DFT results

LDA on r2SCAN+rVV10 geometries gives a free-standing (111) film of 6 cation layers cut from polar orthorhombic (Pca21) ZrO2 (polar axis c, with 1 × (OH⁻ added on the positive face and H⁺ added on the negative face), doped with 1 La for Zr and 1 interstitial H per 46 Å² cell, dopants in the middle layers) (remark: not checked against measurements; sensitive to the arrangement of H; its sign can depend on which middle layer the dopants took) a change in the vacuum level difference across the slab relative to the undoped slab (positively polarised face minus negatively polarised face) of -0.13 eV.

r2SCAN on r2SCAN+rVV10 geometries gives a free-standing (001) slab of polar orthorhombic (Pca21) ZrO2 with 6 cation layers (polar c axis, 1×2 cell, 2 OH⁻ on the P+ face and 2 H⁺ on the P− face, 1 Mg_Zr + 1 V_O per 53 Å² cell, Mg in the outermost cation layer of the P+ face) (remark: not checked against measurements; the doped film is only metastable; includes a lasting rearrangement of the host; sensitive to the arrangement of H) a change in the vacuum level difference across the slab relative to the undoped slab (positively polarised face minus negatively polarised face) of -0.23 eV.

r2SCAN+rVV10 gives a freestanding (101)-oriented tetragonal HfO2 (P42/nmc) thin film with a thickness of 6 cation layers (indexed on a 3.6 × 3.6 × 5.2 Å cell, with 2 H2O taken up on each face, doped with 1 Ti for Hf per 45 Å² cell, dopants in the middle layers) (remark: not checked against measurements; sensitive to the arrangement of H; its sign can depend on which middle layer the dopants took) a doping-induced change in the vacuum-level step (face with the higher undoped vacuum level minus face with the lower) of -0.35 eV.

r2SCAN+rVV10 gives a free-standing (001) slab of polar orthorhombic (Pca21) ZrO2 with 6 cation layers (polar c axis, 1×2 cell, 2 OH⁻ on the P+ face and 2 H⁺ on the P− face, 1 Zn_Zr + 1 V_O per 53 Å² cell, Zn in the outermost cation layer of the P+ face) (remark: not checked against measurements; the doped film is only metastable; sensitive to the arrangement of H) a change in the vacuum level difference across the slab relative to the undoped slab (positively polarised face minus negatively polarised face) of 0.68 eV.

PBEsol on r2SCAN+rVV10 geometries predicts that a freestanding (101)-oriented tetragonal Hf0.5Zr0.5O2 (P42/nmc) thin film with a thickness of 6 cation layers (indexed on a 3.6 × 3.6 × 5.2 Å cell, Hf and Zr in alternate planes, with 2 H2O taken up on each face, doped with 1 La for Hf and 1 interstitial H per 45 Å² cell, dopants in the middle layers) (remark: not checked against measurements; sensitive to the arrangement of H; its sign can depend on which middle layer the dopants took) has a doping-induced change in the vacuum-level step (face with the higher undoped vacuum level minus face with the lower) of 0.65 eV.

r2SCAN+rVV10 predicts that an unsupported w-GaN(0001) film (P6_3mc, 7 cation layers) (2×2 periodicity with 3 × (OH⁻ on the positive-polarization face + H⁺ on the negative-polarization face), Al_Ga doping of 1 per 35 Å² cell in the outermost cation layer at the negative-polarization face) (remark: not checked against measurements; sensitive to the arrangement of H) has a change in the vacuum level difference across the slab relative to the undoped slab (positively polarised face minus negatively polarised face) of 0.10 eV.

PBEsol on r2SCAN+rVV10 geometries predicts that a free-standing (111) slab of polar orthorhombic (Pca21) ZrO2 with 6 cation layers (polar axis c, with 1 × (OH⁻ added on the positive face and H⁺ added on the negative face), doped with 1 Al for Zr and 1 interstitial H per 46 Å² cell, dopants in the outermost cation layer at the polarization's negative face) (remark: not checked against measurements; includes a lasting rearrangement of the host; sensitive to the arrangement of H) has a change in the vacuum level difference across the slab relative to the undoped slab (positively polarised face minus negatively polarised face) of -0.70 eV.

r2SCAN+rVV10 gives a free-standing (111) slab of polar orthorhombic (Pca21) HfO2 with 6 cation layers (polar c axis, 1×2 cell, 2 OH⁻ on the P+ face and 2 H⁺ on the P− face, 2 Al_Hf + 1 V_O per 90 Å² cell, Al in the outermost cation layer of the P+ face) (remark: not checked against measurements; includes a lasting rearrangement of the host; sensitive to the arrangement of H) a change in the vacuum level difference across the slab relative to the undoped slab (positively polarised face minus negatively polarised face) of 0.20 eV.

PBEsol on r2SCAN+rVV10 geometries gives an unsupported w-ZnO(0001) film (P6_3mc, 7 cation layers) (2 × 2, OH⁻ and H⁺ adsorbed on the positive and negative faces respectively, 2 of each per cell, 1 Be for Zn per 36 Å² cell in the middle layers) (remark: not checked against measurements; sensitive to the arrangement of H; its sign can depend on which middle layer the dopants took) a change in the vacuum level difference across the slab relative to the undoped slab (positively polarised face minus negatively polarised face) of 0.16 eV.

r2SCAN on r2SCAN+rVV10 geometries predicts that a free-standing (001) film of 6 cation layers cut from monoclinic (P21/c) Hf0.5Zr0.5O2 (Hf and Zr in alternate planes, 2×1 cell, bare, doped with 1 Ce for Hf per 53 Å² cell, dopants in the middle layers) (remark: not checked against measurements; its sign can depend on which middle layer the dopants took) has a doping-induced change in the vacuum-level step (face with the higher undoped vacuum level minus face with the lower) of 0.02 eV.

r2SCAN+rVV10 gives a free-standing (001) slab of polar orthorhombic (Pca21) ZrO2 with 6 cation layers (polar direction c, 1×2 lateral cell, positive face capped with 2 OH⁻ and negative face with 2 H⁺, 2 In atoms on the Zr sublattice and 1 vacant O site per 53 Å² cell, dopants confined to the outermost cation layer of the negative-polarity face) (remark: not checked against measurements; sensitive to the arrangement of H) a change in the vacuum level difference across the slab relative to the undoped slab (positively polarised face minus negatively polarised face) of -0.09 eV.

r2SCAN+rVV10 gives an unsupported w-ZnO(0001) film (P6_3mc, 7 cation layers) (2×2 cell, with 2 × (OH⁻ added on the positive face and H⁺ added on the negative face), doped with 2 N for O and 1 O vacancy per 36 Å² cell, dopants in the outermost cation layer at the polarization's positive face) (remark: not checked against measurements; sensitive to the arrangement of H) a change in the vacuum level difference across the slab relative to the undoped slab (positively polarised face minus negatively polarised face) of 0.61 eV.

r2SCAN on r2SCAN+rVV10 geometries predicts that a freestanding (101)-oriented tetragonal HfO2 (P42/nmc) thin film with a thickness of 6 cation layers (indexed on a 3.6 × 3.6 × 5.2 Å cell, with 2 H2O taken up on each face, doped with 2 La for Hf and 1 O vacancy per 45 Å² cell, dopants in the second cation layer at the face with the lower vacuum level before doping) (remark: not checked against measurements; sensitive to the arrangement of H) has a doping-induced change in the vacuum-level step (face with the higher undoped vacuum level minus face with the lower) of 0.20 eV.

LDA on r2SCAN+rVV10 geometries predicts that a free-standing (001) slab of polar orthorhombic (Pca21) ZrO2 with 6 cation layers (polar axis c, 1×2 cell, with 2 × (OH⁻ added on the positive face and H⁺ added on the negative face), doped with 1 N for O and 1 F for O per 53 Å² cell, dopants in the outermost cation layer at the polarization's negative face) (remark: not checked against measurements; sensitive to the arrangement of H) has a change in the vacuum level difference across the slab relative to the undoped slab (positively polarised face minus negatively polarised face) of -0.75 eV.